r2SCAN+rVV10 predicts that the nickel palladium telluride NiPdTe6 [R-3, #148] has an absorption cross section per particle volume (C_abs/V) for a small sphere immersed in water, 400 to 700 nm of 12 μm²/μm³ and an absorption cross section per particle volume (C_abs/V) for a small sphere immersed in water, 700 to 1350 nm of 2.9 μm²/μm³.

r2SCAN+rVV10 gives LiTeO2Cl [P21/m] an average partial charge on lithium by Bader partitioning of 0.91 e, an average partial charge on tellurium by Bader partitioning of 2.34 e, an average partial charge on chlorine by Bader partitioning of -0.70 e and an average partial charge on oxygen by Bader partitioning of -1.27 e.

DFT-r2SCAN predicts that the yttrium iridium silicide Y3Ir3Si [C2/m, #12] has a density of states at the Fermi level with spin-orbit coupling of 0.47 per eV per atom and a binding energy per atom relative to free atoms (SOC included) of 6.09 eV per atom.

r2SCAN+U predicts that CaMn2SbO4 [C2/c, #15] (remark: metallic, and in good metals electrons carry most of the heat) has a Pugh's ductility index (B/G) of 2.77, a compressional wave velocity of 5.75 km/s, a shear wave velocity of 2.84 km/s, a v_m of 3.19 km/s, a T_D of 400 K and a theoretical minimum κ_L of 1.1 W/mK.

DFT-r2SCAN gives intermetallic Sr2AgGa [P21/m, #11] an ε_2^inter(0.5 eV) of 61, an ε_2^inter(0.75 eV) of 50, an ε_2^inter(1 eV) of 29, an ε_2^inter(1.25 eV) of 16, an ε_2^inter(1.5 eV) of 15 and an ε_2^inter(2 eV) of 9.1.

DFT-r2SCAN gives intermetallic LaNi2Ga [Pmma, #51] a CIELAB lightness L* of 78, a CIELAB red-green coordinate a* of -1, a CIE 1976 b* coordinate of 2 and a CIE 1976 a,b chroma of 2.

DFT-HSE06 gives intermetallic TiFeRhGa [F-43m, #216] a calculated lowest direct bandgap of 0.34 eV.

DFT-HSE06 gives LiBiPd2O4 [P4/nmm] a calculated VBM–CBM gap of 1.67 eV.